| crystal | system | theory | remark | result |
|---|---|---|---|---|
| a-SiO2 with an OH site density of 4.1 sites/nm² | reaction O-H* + Ru(EtCp)2 → O-Ru(EtCp)* + EtCpH (Ru(EtCp)2 = bis(ethylcyclopentadienyl)ruthenium) at a full inhibitor layer of CF3COOH (bound by CF3COOH + OH* → C2O2F3* + H2O; 3.4 per nm²), less one molecule per cell,, cell footprint 1.45 nm², gas pressure set to 10 Pa | transition-state theory on ωB97M-V//r2SCAN+rVV10 | not checked against measurements; one patch of a glass that a learned potential made; the separated products may be too high; the slab has a lower form; with estimated vibrations | Ea,des of the gaseous product at 250 °C (Arrhenius) 0.83 eV; decadic logarithm of the rate constant for release of the gaseous product from the surface in s⁻¹ at 250 °C 9.7 |
| adlayer of Cp on Al/Rh-terminated RhAl(110) | slab area 1.01 × 10⁻¹⁴ cm² per cell | optB88-vdW//rev-vdW-DF2 | not checked against measurements; a forced packing, past saturation | mean formation energy per adsorbate at 5.9 per nm², against CH4(g) and H2(g) 6.40 eV |
| electron-induced dipolar dissociation of gaseous RhHCl into Cl⁻ and RhH⁺ | - | CCSD(T)//ωB97X-D3(BJ) | not checked against measurements | 0 K thermochemical threshold energy 8.05 eV |
| amorphous oxide with a metal composition of In:Ga:Zn = 2:1:1 | O atom (bonded to 1 In, 1 Ga and 1 Zn; 2.75 Å from the defect) at interstitial H (charge -1; as H on metal; nearest metals In at 1.8 Å, Ga at 2.6 Å, Zn at 2.7 Å, Zn at 2.7 Å and In at 2.7 Å) | LAK on r2SCAN geometries | such values missed their lab check; a learned potential made the glass; usually not the lowest form at this charge; includes a lasting rearrangement of the glass | ¹⁷O quadrupolar coupling constant C_Q 5.40 MHz |